{"formula": "disordered RuO₂ on Ru(0001) with an OH density of 3.8 nm⁻² (ruthenium native-oxide model)", "case": "reaction Ru(tmm)(CO)3 → Ru(tmm)(CO)2* + CO (Ru(tmm)(CO)3 = tricarbonyl(trimethylenemethane)ruthenium), 1.57 nm² cell, gas at 10 Pa", "xc": "transition-state theory on r2SCAN+rVV10", "remark": "this method missed its lab check on sticking probabilities; includes a change of the surface's moments; one patch of a glass that a learned potential made; other bonds change too; the adsorbed molecule has a nearly broken bond; with estimated vibrations", "Arrhenius activation energy of the reaction from the adsorbed state at 250 °C [eV]": 1.43, "log10 of the prefactor of the reaction from the adsorbed state in s⁻¹ at 250 °C": 14.5, "log10 of the surface reaction rate constant relative to the adsorbed state, k in s⁻¹, T = 250 °C": 0.7}
{"formula": "amorphous indium gallium oxide with an atomic In:Ga ratio of 1:5", "case": "Ga atom (bonded to 4 O at 1.85 to 1.88 Å), defect-free, quenched sample 2", "xc": "r2SCAN", "remark": "such values missed their lab check; a learned potential made the glass", "⁷¹Ga quadrupole coupling constant (C_Q) [MHz]": 12.9, "quadrupolar asymmetry": 0.21}
{"formula": "clean W(110) surface", "case": "reaction [C9H15N2]* + Hf(NMe2)4 → NMe2* + [C9H15N2]Hf(NMe2)3* (Hf(NMe2)4 = tetrakis(dimethylamido)hafnium) at a full inhibitor layer of 1,3-diisopropylimidazol-2-ylidene (bound by IiPr → C9H15N2* + ½ H2; 1.3 per nm²), 1.48 nm² cell", "xc": "rev-vdW-DF2//r2SCAN+rVV10", "remark": "not checked against measurements; from a constrained structure, not a true saddle", "saddle-point energy relative to the isolated reactants [eV]": 2.30, "barrier height measured from the adsorbed state [eV]": 3.22}
{"formula": "zinc-blende Si₀.₅Ge₀.₅", "case": "platinum at the silicon position, an ordered alloy, net spin 2 μB at charge 0 and 1 μB at charge -1", "xc": "DD-r2SCAN", "remark": "the same atoms are lower as another defect; the spin is unsure; such values missed their lab check", "PL FWHM (0 K, hole capture, initial charge -1) [eV]": 0.10}
{"formula": "amorphous Al₂O₃ film surface with an areal OH density of 7.2/nm²", "case": "reaction PhCOOH → C7H5O2* + H* (by O-H scission; PhCOOH = benzoic acid), 1.11 nm² cell, gas at 10 Pa", "xc": "transition-state theory on HSE06-D3(BJ)//r2SCAN+rVV10", "remark": "r2SCAN+rVV10 missed its lab check on sticking probabilities; includes a surface proton's move; one patch of a glass that a learned potential made; other bonds change too; the product can fall back, so it assumes a further step that takes 1 s; the slab has a lower form", "base-10 logarithm of the per-site net rate in s⁻¹ at 150 °C, assuming no competing reactions": 1.2, "base-10 logarithm of the per-site net rate in s⁻¹ at 250 °C, assuming no competing reactions": 0.9, "base-10 logarithm of the per-site net rate in s⁻¹ at 350 °C, assuming no competing reactions": -1.0, "base-10 logarithm of the per-site net rate in s⁻¹ at 450 °C, assuming no competing reactions": -2.8}
{"formula": "Hf substituted at the Ta position in non-crystalline Ta₄N₅", "case": "mean over sites", "xc": "PBEsol on r2SCAN geometries", "remark": "not checked against measurements; a learned potential made the glass", "substitutional formation energy referenced to bulk Hf and bulk Ta [eV]": -1.07}
{"formula": "amorphous TiO₂ film surface with an areal OH density of 4.1/nm²", "case": "reaction O-H* + HfCp2Me2 → O-Hf(C5H5)2Me* + CH4 (HfCp2Me2 = bis(cyclopentadienyl)dimethylhafnium), 1.46 nm² cell, gas at 10 Pa", "xc": "transition-state theory on rev-vdW-DF2//r2SCAN+rVV10", "remark": "not checked against measurements; one patch of a glass that a learned potential made", "kB T² d ln k_des/dT for the gaseous product at 250 °C [eV]": 0.12, "log10 of the desorption rate constant of the gaseous product in s⁻¹ at 250 °C": 11.8}
{"formula": "clean (-111)-oriented slab of monoclinic HfO₂", "case": "etch step CH3F(g) → CH3 (on 1 O) + F (on 1 Hf) (CH3F breaking its C-F bond), 1.31 nm² cell", "xc": "RPBE//r2SCAN+rVV10", "remark": "not checked against measurements", "adsorption energy of the unreacted molecule (negative = exothermic) [eV]": -0.12, "reaction energy with the separated reactants as the zero of energy [eV]": -1.29}
{"formula": "tungsten cluster (n = 3) on a bare TaN(100) substrate in the distorted cubic phase", "case": "lowest form found, unreacted with the surface", "xc": "r2SCAN+rVV10", "remark": "this method missed its lab check; rests on an intact structure that is metastable against reacting with the surface; the program warned about an electronic state; the slab's magnetism may be an artefact; a soft, vacancy-free slab, unlike the real crystal", "energy gain per atom on clustering of isolated adatoms (positive if clustering is favourable) [eV]": 1.34, "energy to remove one atom from the cluster as an isolated adatom [eV]": 2.07, "formation energy per metal atom (reference: bulk metal) [eV]": 2.81, "Eb/n relative to isolated gas-phase atoms (positive = bound) [eV]": 5.55}
{"formula": "the first transition state in the aqueous cleavage of the Si-O bond of Si(OH)3-OAs(OH)2 (a cluster model of arsenic-doped oxide) by water (helped by H3PO4)", "case": "3 further explicit waters, etchant at 1 mol/L, associative path; at this point: Si-O forms", "xc": "B3LYP-D4/C-PCM", "length of the Si–O bond to the leaving group [Å]": 1.654, "magnitude of the imaginary vibrational frequency [cm-1]": 73, "Si···O distance for the bond being formed [Å]": 2.193, "∠(incoming group···central atom–leaving group) [degrees]": 83}
{"formula": "NH₂/NH-terminated amorphous Si₃N₄ (4.3 NH₂/nm², 4.3 NH/nm²)", "case": "bis(tert-butylimido)bis(dimethylamido)molybdenum adsorbed on a full inhibitor layer of acetic acid (bound by AcOH + NH2* → C2H3O2* + NH3; 4.3 per nm²), 1.16 nm² cell, gas at 10 Pa", "xc": "transition-state theory on r2SCAN+rVV10", "remark": "not checked against measurements; crowded by its periodic images; one patch of a glass that a learned potential made; the slab has a lower form; with estimated vibrations", "log₁₀ of the equilibrium fractional surface coverage of the undissociated molecule at 250 °C, reactions excluded": -7.6}
{"formula": "c-BN", "case": "antimony at the boron position, neutral", "xc": "r2SCAN + T-matrix and Boltzmann transport", "remark": "this method missed its lab check", "phonon thermal conductivity at room temperature and a defect density of 1 × 10¹⁷ cm⁻³ [W m-1 K-1]": 806, "lattice component of the thermal conductivity at room temperature with 1 × 10¹⁸ defects per cm³ [W m-1 K-1]": 753, "phonon contribution to the thermal conductivity at room temperature with 1 × 10¹⁹ defects per cm³ [W m-1 K-1]": 537, "lattice contribution to the thermal conductivity at room temperature with 1 × 10²⁰ defects per cm³ [W m-1 K-1]": 207}